Calculated properties

## a free-standing (111) film of 10 cation layers cut from polar orthorhombic (Pca21) Hf0.5Zr0.5O2, polar axis c, Hf and Zr in alternate planes, with 1 × (OH⁻ added on the positive face and H⁺ added on the negative face) per 45 Å² cell
r2SCAN+rVV10 results
remark: the same calculation in HSE06 missed its lab check; sensitive to the arrangement of H; the k-mesh can miss a band edge
ionisation energy (from the bulk band edge, polarization's positive face): 7.17 eV
ionisation energy (from the bulk band edge, polarization's negative face): 6.22 eV

## free-standing (111) slab of polar orthorhombic (Pca21) HfO₂ with 5 cation layers, polar axis along c, 4 O replaced by NH on each surface per 45 Å² cell
one-shot HSE06 on r2SCAN+rVV10 orbitals and geometries results
remark: not checked against measurements; sensitive to the arrangement of H; the k-mesh can miss a band edge
ionisation energy (polarization's positive face): 4.39 eV
ionisation energy (polarization's negative face): 5.81 eV
calculated band gap (counting any surface states): 3.53 eV